Computed values

Ni6CuAl5 in Immm; HISS; density of states within about 0.4 eV of the Fermi level 0.317 states/eV per atom
Y6Ge2As3Se in P-1; SG4; density of states within about 0.4 eV of the Fermi level 0.367 states/eV per atom
MgLaSn2 in I-42m, Y_La (12-fold site), substituted fraction x = 1/8; DFT-HSE06; density of states within about 0.4 eV of the Fermi level 0.220 states/eV per atom
β-W, Ag_W (14-fold site), 3.12% Ag doping; optB86b-vdW; density of states within about 0.4 eV of the Fermi level 0.480 states/eV per atom
Ti5ZnAl4 in P4/mmm, neutral Va_Ti (site 1 of 3), 40 atoms per supercell; DFT-PBEsol; density of states within about 0.4 eV of the Fermi level 0.889 states/eV per atom
MnFeRh4Al2 in P4/mmm, Mg substituting for Mn, 1 in 4; BEEF-vdW; density of states within about 0.4 eV of the Fermi level 0.416 states/eV per atom; spin polarisation near the Fermi level -17.94 %; net spin moment of the cell 31.05 μB; largest spin moment on one atom 3.661 μB
HfNbNiGe2 in C2/m, W_Hf, substituted fraction x = 1/6; DFT-HSE06 (remark: doubtful: the average over energy may be far from the value at the Fermi level itself, and can even change the other way); density of states within about 0.4 eV of the Fermi level 0.352 states/eV per atom
TiWSi in Pnma; TM; density of states within about 0.4 eV of the Fermi level 0.467 states/eV per atom
WV3SeTe7 in Cm, neutral Te vacancy (site 5 of 7), 36-atom cell; rVV10 (remark: doubtful: it relaxed to a cell whose proportions differ from the given one's by over 8%); density of states within about 0.4 eV of the Fermi level 0.481 states/eV per atom; spin polarisation near the Fermi level 6.65 %; net spin moment of the cell 10.76 μB; largest spin moment on one atom 1.647 μB
Mo6BiSe8 in R-3; DFT-r2SCAN; density of states within about 0.4 eV of the Fermi level 0.370 states/eV per atom
TaTiCoRu5 in Pm; DFT-r2SCAN; density of states within about 0.4 eV of the Fermi level 1.092 states/eV per atom; energy of mixing from TaTiCo6 and TaTiRu6 in the Pmm2 structure 38.62 meV/atom
YPtPdIn in P-3m1; DFT-r2SCAN; density of states within about 0.4 eV of the Fermi level 0.501 states/eV per atom
SnGe4C in I-4m2, Ga_Ge (next to 2 Ge and 2 Sn), substituted fraction x = 1/20; DFT-PBEsol; density of states within about 0.4 eV of the Fermi level 0.200 states/eV per atom
ScRh4Ga3 in R-3m, neutral Va_Ga (14-fold site), 32 atoms per supercell; DFT-PBEsol; density of states within about 0.4 eV of the Fermi level 0.240 states/eV per atom
RuIrO4 in Cmmm, Cl_O (next to 2 Ir and 1 Ru), substituted fraction x = 1/16; DFT-PBEsol; density of states within about 0.4 eV of the Fermi level 0.513 states/eV per atom
YSc2AlC in P4/mmm, Lu_Y, substituted fraction x = 1/8; DFT-r2SCAN (remark: doubtful: the average over energy may be far from the value at the Fermi level itself, and can even change the other way); density of states within about 0.4 eV of the Fermi level 0.291 states/eV per atom
mitrofanovite Pt3Te4 in R-3m, Ru substituting for Pt (next to 6 Te), 1 in 12; TM; density of states within about 0.4 eV of the Fermi level 0.480 states/eV per atom
Ga4N3As in Pm, neutral Ga-on-As antisite, 32-atom cell; DFT-PBEsol; density of states within about 0.4 eV of the Fermi level 0.082 states/eV per atom
orthorhombic La2CuO4, Hf_Cu, substituted fraction x = 1/4; BLYP; density of states within about 0.4 eV of the Fermi level 0.105 states/eV per atom
Ge in C2/m; DFT-r2SCAN; density of states within about 0.4 eV of the Fermi level 0.446 states/eV per atom
Ti6Rh7Al16 in Fm-3m, neutral Al-on-Rh antisite (site 1 of 2), 29-atom cell; DFT (LDA); density of states within about 0.4 eV of the Fermi level 0.416 states/eV per atom
Ta2NbMoSe8 in Imm2; MGGAC; density of states within about 0.4 eV of the Fermi level 0.554 states/eV per atom
ZrV4W in F-43m, neutral antisite vanadium on the Zr sublattice, 24 atoms per supercell; mBEEF; density of states within about 0.4 eV of the Fermi level 1.188 states/eV per atom
LaV2Si2C in P4/mmm; HSEsol; density of states within about 0.4 eV of the Fermi level 0.384 states/eV per atom
YScInAl in P4mm, Cd_In, substituted fraction x = 1/8; optPBE-vdW; density of states within about 0.4 eV of the Fermi level 0.634 states/eV per atom
Mg2Pt3Si in R-3m, Cu_Mg, substituted fraction x = 1/8; LAK; density of states within about 0.4 eV of the Fermi level 0.235 states/eV per atom
Sr2Rh3PdGe4 in P-4m2, neutral Va_Rh (5-fold site), 30 atoms per supercell; BEEF-vdW; density of states within about 0.4 eV of the Fermi level 0.603 states/eV per atom
LiTl2TiCl6 in R-3; DFT-r2SCAN (remark: doubtful: the run may have ended in a false, metastable or unconverged electronic or spin state); density of states within about 0.4 eV of the Fermi level 0.289 states/eV per atom
Sr5Au2Ag in Fmmm; DFT-PBEsol; density of states within about 0.4 eV of the Fermi level 0.640 states/eV per atom
HfRhNiSn in F-43m; LAK; density of states within about 0.4 eV of the Fermi level 0.622 states/eV per atom
ZrZn3 in P63/mmc, neutral Zn_Zr, 24 atoms per supercell; DFT-PBEsol; density of states within about 0.4 eV of the Fermi level 0.454 states/eV per atom
Ti4RhPd in P4/mmm; rev-vdW-DF2; density of states within about 0.4 eV of the Fermi level 0.746 states/eV per atom